Simulation summary

We ran r2SCAN on NaTl<sub>3</sub> (P2/m) and found that its net magnetic moment is 0.00 μB per atom.
When ZrVO<sub>3</sub>(PO<sub>4</sub>) (C2/m) is calculated with r2SCAN, the volume is 18.1 Å³ per atom.
When Cu<sub>2</sub>MgGeSe<sub>4</sub> (Pc) is calculated with r2SCAN+rVV10, the net magnetic moment is 0.00 μB per atom.
When ReAlGe (I4mm) is calculated with r2SCAN, the density is 11.14 g/cm³ and the cohesive energy is 5.22 eV/atom.